Computed values

We ran RPBE//rev-vdW-DF2 on the reaction Ir(C2H4)2(acac)* → Ir(C2H4)2* + acac* on Ir(111) precovered with 6.2 CH3 per nm² (1.61 nm² cell, acac: acetylacetonate) (remark: it binds differently on the clean surface) and found that its energy of the transition state less that on the clean surface, both relative to the gas is 4.36 eV.

We ran ωB97X-D3(BJ) on gaseous ScCl3(thf)⁺ (doublet, cation of: trichloro(tetrahydrofuran)scandium) and found that its shortest Sc-Cl distance (center to ligand) is 2.231 Å, its longest Sc-Cl distance (center to ligand) is 2.385 Å, its Sc-O distance is 2.036 Å, its smallest Cl-Sc-Cl angle is 67 degrees, its largest Cl-Sc-Cl angle is 127 degrees and its smallest Cl-Sc-O angle is 109 degrees.

When the gas-phase dissociation IrCp(NCMe)⁻ → Ir(NCMe)⁻ (rearranged) + Cp (NCMe: acetonitrile) is calculated with ωB97M-V//ωB97X-D3(BJ) (remark: not checked against measurements; the ion may have a lower form; a ground state's spin is unsure), the dissociation energy at 0 K is 4.29 eV.

We ran r²SCAN+rVV10 on the band of the O-H stretch of OH bonded to Si (one mode per cell) at the reacting site before the step O-MoOCl3* + H2O → O-MoOCl2(OH)* + HCl (earlier: MoOCl4 binds at O-H and loses Cl as HCl) on hydroxylated α-cristobalite SiO2(101) (single silanols, 4.9 OH/nm²) (A_cell = 1.6 nm²) (remark: such values missed their lab check in r2SCAN+rVV10) and found that its harmonic wavenumber is 3810 cm-1, its anharmonic wavenumber (Morse estimate) is 3624 cm-1 and its harmonic wavenumber with D in place of H is 2775 cm-1.

We ran r²SCAN on HSE06 geometries on C on O's site next to Mg on Zr's site in monoclinic ZrO2 (P21/c) (charge 0, spin 1, on the O site with 3 Zr at a mean 2.09 Å, about C1 symmetry, nucleus: O with 3 Zr at 2.03 to 2.13 Å, 2.76 Å from the atom with the most spin) and found that its net spin on the atom (in its Voronoi cell) is 0.038 electrons.

We ran r²SCAN+rVV10 on the band of the antisymmetric deformation of CH3 bonded to Si (6 modes per cell) at the reacting site after the step O-H* + SiMe3(NMe2) → O-SiMe3* + HNMe2 on β-Si3N4(0001) with 6.0 OH and 6.0 NH per nm² (1.5 nm² cell) (remark: not checked against measurements; the product may have lower forms) and found that its infrared intensity (per cell, field normal to the surface) is 12 km/mol.

We ran HISS on a regular As-As bond with added NH near the interface of Al2O3 on As-terminated GaAs(001) (1.0 Å into the GaAs from interface 1, the upper As-terminated (001) face of GaAs against Al2O3) (remark: one site in one model; a lower structure may be missing; the passivant doesn't stay bonded at the defect; includes a wider rearrangement of the stack; not checked against measurements) and found that its passivation reaction energy (negative if exothermic) exchanging atoms with N2 molecules and H2 molecules (Fermi level at mid-gap of GaAs) is -1.33 eV and its passivation reaction energy (negative if exothermic) from NH3, releasing H2 (Fermi level at mid-gap of GaAs) is -0.10 eV.

When a Zn atom (bonded to 4 O at 1.84 to 2.14 Å) in amorphous Ga-Zn oxide (Ga:Zn = 1:2) (defect-free, quenched sample 7) is calculated with HSE06 on r²SCAN geometries (remark: such values missed their lab check; a learned potential made the glass; the sign means little, as η is near 1), the quadrupole coupling C_Q of ⁶⁷Zn is 27.1 MHz.